Relaxed structures from a DFT study of C on Si's site next to N on C's site in SiC (P63mc)

They can include metastable forms and reference structures, such as a clean host or a free molecule. Learned potentials proposed many of the starting structures, and made any amorphous part.

A periodic cell (C200NSi199, charge -1), relaxed in r2SCAN:
400
Lattice="15.3894 0 0 -7.6947 13.3276 0 0 0 20.1543" pbc="T T T"
Si 0.002 0 0.003
Si 3.078 0 0
Si 12.312 0 0.002
Si -1.537 2.665 0.001
Si 1.541 2.664 0
Si 10.773 2.666 -0.001
Si -3.077 5.332 0.001
Si 0.002 5.33 0
Si 3.078 5.329 -0.001
Si 9.234 5.332 -0.001
Si -4.616 7.999 0.001
Si -1.539 7.999 0
Si 1.538 7.997 -0.001
Si 4.616 7.996 0
Si 7.695 7.998 0.002
Si -6.155 10.664 0.003
Si -3.079 10.665 0
Si -0.002 10.663 -0.001
Si 3.077 10.662 0
Si 6.156 10.663 0.003
C 0.006 0.001 1.896
C 3.082 0.003 1.892
C 6.158 0.002 1.889
C 9.236 0.002 1.888
C 12.316 0.001 1.892
C -1.534 2.666 1.892
C 1.543 2.665 1.892
C 4.619 2.667 1.889
C 7.698 2.668 1.886
C 10.776 2.667 1.889
C -3.075 5.333 1.891
C 0.003 5.331 1.892
C 3.079 5.331 1.89
C 6.158 5.333 1.888
C 9.237 5.334 1.889
C -4.614 8.001 1.892
C -1.538 8 1.892
C 1.539 7.997 1.89
C 4.618 7.997 1.89
C 7.697 8 1.892
C -6.152 10.667 1.896
C -3.076 10.666 1.892
C 0 10.664 1.89
C 3.079 10.663 1.89
C 6.159 10.664 1.894
Si 0.005 1.777 2.528
Si 3.082 1.778 2.527
Si 6.16 1.78 2.52
Si 9.237 1.779 2.519
Si 12.316 1.778 2.523
Si -1.536 4.443 2.524
Si 1.542 4.441 2.526
Si 4.62 4.444 2.521
Si 7.698 4.445 2.519
Si 10.776 4.445 2.521
Si -3.076 7.111 2.524
Si 0.001 7.109 2.523
Si 3.079 7.108 2.522
Si 6.159 7.111 2.521
Si 9.237 7.112 2.523
Si -4.614 9.778 2.528
Si -1.54 9.778 2.526
Si 1.54 9.775 2.522
Si 4.619 9.775 2.522
Si 7.7 9.778 2.528
Si -6.148 12.444 2.534
Si -3.075 12.443 2.527
Si 0.003 12.442 2.521
Si 3.082 12.441 2.521
Si 6.162 12.442 2.528
C 0.008 1.777 4.424
C 3.088 1.781 4.425
C 6.164 1.782 4.415
C 9.241 1.78 4.414
C 12.318 1.779 4.417
C -1.535 4.443 4.419
C 1.543 4.438 4.425
C 4.624 4.447 4.416
C 7.701 4.448 4.414
C 10.778 4.446 4.416
C -3.076 7.112 4.419
C 0.001 7.109 4.42
C 3.08 7.109 4.417
C 6.161 7.115 4.416
C 9.238 7.114 4.417
C -4.613 9.781 4.424
C -1.541 9.78 4.425
C 1.54 9.775 4.417
C 4.62 9.776 4.415
C 7.704 9.783 4.424
C -6.139 12.449 4.436
C -3.07 12.446 4.425
C 0.007 12.443 4.416
C 3.086 12.441 4.416
C 6.168 12.444 4.424
Si 6.165 0.006 5.044
Si 9.243 0.003 5.039
Si 12.322 0.002 5.045
Si -1.532 2.665 5.047
Si 4.627 2.671 5.044
Si 7.704 2.671 5.039
Si 10.781 2.668 5.041
Si -3.073 5.334 5.043
Si 0.004 5.329 5.046
Si 3.082 5.331 5.043
Si 6.163 5.338 5.039
Si 9.24 5.337 5.041
Si -4.614 8.004 5.047
Si -1.539 8.001 5.046
Si 1.54 7.998 5.042
Si 4.62 7.999 5.041
Si 7.701 8.005 5.045
Si 0.002 10.667 5.043
Si 3.081 10.664 5.041
Si 6.161 10.665 5.045
Si 0.015 0.005 5.065
Si 3.097 0.011 5.071
Si 1.546 2.658 5.059
Si -6.145 10.673 5.065
Si -3.081 10.673 5.059
C 6.175 0.01 6.931
C 9.249 0.004 6.925
C 12.326 0.001 6.931
C -1.529 2.663 6.933
C 4.634 2.677 6.931
C 7.71 2.674 6.925
C 10.784 2.669 6.928
C -3.072 5.335 6.93
C 0.005 5.326 6.934
C 3.084 5.329 6.931
C 6.167 5.343 6.925
C 9.243 5.34 6.928
C -4.615 8.007 6.933
C -1.541 8.004 6.934
C 1.539 7.997 6.931
C 4.619 7.998 6.928
C 7.702 8.009 6.931
C 0.001 10.669 6.931
C 3.08 10.663 6.928
C 6.156 10.663 6.927
C 0.026 0.003 6.954
C 3.125 0.028 6.971
C 1.551 2.647 6.953
C -6.141 10.684 6.954
C -3.088 10.682 6.953
Si 1.586 0.862 7.635
Si 4.668 0.919 7.597
Si 7.717 0.898 7.559
Si 10.789 0.891 7.562
Si 13.869 0.884 7.581
Si 0.014 3.541 7.568
Si 3.088 3.548 7.563
Si 6.175 3.569 7.559
Si 9.248 3.563 7.559
Si 12.325 3.556 7.563
Si -1.534 6.223 7.563
Si 1.543 6.216 7.561
Si 4.623 6.221 7.56
Si 7.705 6.233 7.562
Si 10.78 6.231 7.563
Si -3.082 8.904 7.568
Si -0.001 8.891 7.561
Si 3.079 8.886 7.56
Si 6.158 8.889 7.563
Si 9.239 8.904 7.581
Si 7.693 11.55 7.577
Si -4.617 11.605 7.635
Si -1.54 11.563 7.563
Si 1.543 11.555 7.56
Si 4.621 11.551 7.563
N 4.879 1.041 9.343
C 7.737 0.903 9.45
C 6.189 3.584 9.45
C 10.79 0.892 9.455
C 13.867 0.875 9.468
C 0.034 3.513 9.459
C 3.111 3.519 9.452
C 9.256 3.567 9.452
C 12.33 3.557 9.457
C -1.531 6.225 9.457
C 1.547 6.208 9.454
C 4.62 6.217 9.454
C 7.706 6.233 9.455
C 10.784 6.235 9.457
C -3.096 8.936 9.459
C -0.006 8.898 9.454
C 3.073 8.883 9.455
C 6.149 8.88 9.457
C 9.23 8.907 9.468
C 4.609 11.547 9.457
C 7.662 11.532 9.457
C -1.553 11.598 9.452
C 1.538 11.556 9.454
C 1.633 0.764 9.551
C -4.678 11.695 9.551
Si 6.17 0.054 10.037
Si 4.671 2.651 10.037
Si 9.253 0.006 10.076
Si 12.326 -0.001 10.08
Si -1.522 2.646 10.08
Si 1.587 2.59 10.087
Si 7.719 2.68 10.07
Si 10.79 2.669 10.076
Si -3.07 5.336 10.078
Si 0.012 5.31 10.077
Si 3.09 5.309 10.074
Si 6.171 5.345 10.076
Si 9.245 5.344 10.076
Si -4.626 8.021 10.08
Si -1.552 8.018 10.077
Si 1.534 7.994 10.076
Si 4.614 7.993 10.077
Si 7.701 8.01 10.08
Si -6.171 10.727 10.119
Si -3.12 10.742 10.087
Si -0.013 10.684 10.074
Si 3.073 10.662 10.077
Si 6.145 10.656 10.081
Si -7.647 13.282 10.119
C -5.243 12.966 10.348
C -4.679 13.292 11.812
C 6.142 0.015 11.922
C 4.622 2.646 11.922
C 9.231 0.001 11.964
C -1.539 2.664 11.969
C 1.539 2.654 11.965
C 7.7 2.669 11.961
C 10.776 2.667 11.966
C -3.076 5.332 11.967
C 0.001 5.325 11.965
C 3.076 5.322 11.96
C 6.155 5.329 11.964
C 9.236 5.334 11.966
C -4.618 7.998 11.969
C -1.544 8.001 11.965
C 1.533 7.994 11.964
C 4.609 7.991 11.967
C 7.686 7.991 11.971
C 9.212 10.632 11.992
C -3.088 10.668 11.965
C -0.009 10.666 11.96
C 3.069 10.659 11.967
C 6.142 10.655 11.973
C 4.607 13.323 11.971
C 7.657 13.324 11.992
Si 3.076 1.727 12.522
Si -6.174 12.429 12.525
Si -3.122 12.463 12.522
Si -0.007 1.764 12.597
Si 6.154 1.776 12.577
Si 9.235 1.778 12.591
Si 12.313 1.773 12.596
Si -1.539 4.438 12.594
Si 1.541 4.428 12.588
Si 4.615 4.426 12.572
Si 7.696 4.444 12.591
Si 10.774 4.444 12.595
Si -3.082 7.11 12.594
Si -0.006 7.105 12.59
Si 3.073 7.1 12.592
Si 6.15 7.103 12.595
Si 9.23 7.112 12.596
Si -4.632 9.775 12.597
Si -1.551 9.783 12.588
Si 1.53 9.774 12.592
Si 4.607 9.768 12.597
Si 7.684 9.765 12.605
Si -0.016 12.446 12.572
Si 3.071 12.437 12.595
Si 6.142 12.435 12.605
C 3.074 1.754 14.446
C -3.1 12.448 14.446
C -0.005 1.773 14.493
C 6.154 1.777 14.475
C 9.232 1.777 14.489
C 12.309 1.774 14.494
C -1.542 4.44 14.492
C 1.536 4.436 14.486
C 4.612 4.43 14.475
C 7.693 4.442 14.489
C 10.771 4.442 14.492
C -3.082 7.107 14.492
C -0.005 7.105 14.489
C 3.072 7.102 14.489
C 6.149 7.102 14.493
C 9.229 7.108 14.494
C -4.624 9.772 14.493
C -1.547 9.775 14.486
C 1.531 9.772 14.489
C 4.607 9.768 14.495
C 7.681 9.766 14.501
C -6.172 12.43 14.475
C -0.014 12.442 14.475
C 3.069 12.436 14.493
C 6.142 12.431 14.501
Si 6.137 -0.001 15.089
Si 1.541 2.652 15.094
Si 4.606 2.65 15.089
Si 7.691 2.664 15.106
Si 10.771 2.664 15.113
Si 13.85 2.661 15.114
Si -0.002 5.326 15.11
Si 3.075 5.322 15.105
Si 6.149 5.324 15.107
Si 9.231 5.331 15.113
Si 12.31 5.331 15.113
Si -1.544 7.998 15.11
Si 1.533 7.994 15.11
Si 4.611 7.992 15.113
Si 7.688 7.993 15.117
Si 10.768 7.999 15.114
Si -3.089 10.671 15.094
Si -0.009 10.664 15.105
Si 3.07 10.66 15.113
Si 6.147 10.657 15.119
Si 9.223 10.667 15.106
Si -4.638 13.316 15.089
Si 1.529 13.326 15.107
Si 4.61 13.324 15.117
Si 7.693 13.317 15.106
C 9.228 -0.001 17
C 12.306 -0.001 17.008
C 1.541 2.66 16.993
C 4.611 2.66 16.989
C 7.691 2.664 16.999
C 10.77 2.665 17.004
C 13.848 2.664 17.005
C -0.001 5.329 17.002
C 3.077 5.327 16.999
C 6.151 5.327 17
C 9.231 5.33 17.004
C 12.31 5.33 17.005
C -1.541 7.997 17.002
C 1.536 7.995 17.002
C 4.613 7.994 17.005
C 7.691 7.993 17.008
C 10.77 7.996 17.005
C -3.082 10.667 16.993
C -0.004 10.663 16.999
C 3.073 10.661 17.005
C 6.15 10.659 17.01
C 9.228 10.659 17.004
C -4.623 13.325 16.992
C -1.547 13.326 16.989
C 7.689 13.325 17.004
Si 1.536 0.884 17.628
Si 4.609 0.884 17.623
Si 7.687 0.886 17.626
Si 10.768 0.887 17.633
Si 13.849 0.886 17.635
Si 3.076 3.549 17.626
Si 6.15 3.549 17.626
Si 0.002 3.55 17.629
Si 9.231 3.553 17.632
Si 12.311 3.553 17.635
Si -1.54 6.219 17.633
Si 1.538 6.217 17.631
Si 4.614 6.216 17.632
Si 7.691 6.217 17.633
Si 10.771 6.22 17.635
Si -3.081 8.889 17.629
Si -0.003 8.886 17.631
Si 3.075 8.884 17.634
Si 6.152 8.883 17.637
Si 9.23 8.886 17.635
Si 4.613 11.549 17.637
Si 7.692 11.549 17.635
Si -4.622 11.551 17.628
Si -1.545 11.552 17.626
Si 1.534 11.55 17.632
C 1.539 0.888 19.529
C 4.616 0.888 19.525
C 7.692 0.888 19.525
C 10.772 0.888 19.531
C 13.851 0.888 19.534
C 0.002 3.553 19.529
C 3.078 3.553 19.527
C 6.154 3.553 19.525
C 9.233 3.554 19.529
C 12.313 3.554 19.532
C -1.538 6.221 19.531
C 1.54 6.219 19.529
C 4.616 6.219 19.53
C 7.694 6.219 19.531
C 10.773 6.221 19.532
C -3.078 8.888 19.529
C 0 8.886 19.529
C 3.077 8.885 19.531
C 6.155 8.885 19.534
C 9.233 8.886 19.534
C -4.617 11.552 19.529
C -1.54 11.552 19.527
C 1.537 11.551 19.53
C 4.616 11.55 19.534
C 7.694 11.551 19.534
Si 7.694 2.665 20.15
Si 6.154 0.001 20.151
Si 9.232 0 20.152
Si 4.616 2.664 20.151
Si 6.155 5.33 20.152
